an O dangling bond (backed by one Si) near the interface of SiO2 on the polar faces of 4H-SiC, 3.3 Å into the amorphous SiO2 from interface 1, the Si face, (0001), of 4H-SiC against SiO2 | HSE06 (remark: one site in one model; this method missed its lab check) | optical charge-transition level from charge 0 to -1, relative to the 4H-SiC VBM 2.31 eV | Franck-Condon shift in the final state of the 0 → -1 charge transition 1.22 eV | optical charge-transition level from charge -1 to 0, relative to the 4H-SiC VBM 0.14 eV | Franck-Condon shift in the final state of the -1 → 0 charge transition 0.95 eV | ΔQ (0/-1) 2.2 amu^½ Å
V_O near the Al<sub>2</sub>O<sub>3</sub>/4H-SiC(0001) interface, Si-face (0001) 4H-SiC/a-Al<sub>2</sub>O<sub>3</sub> interface 1, site 4.8 Å into the Al<sub>2</sub>O<sub>3</sub>, bonded to 4 Al | HSE06 (remark: one site in one model; a metastable level; a lower structure may be missing; this method missed its lab check) | optical charge-transition level from charge +1 to +2, relative to the 4H-SiC VBM -0.02 eV | Franck-Condon shift in the final state of the +1 → +2 charge transition 1.85 eV | ΔQ (+2/+1) 2.9 amu^½ Å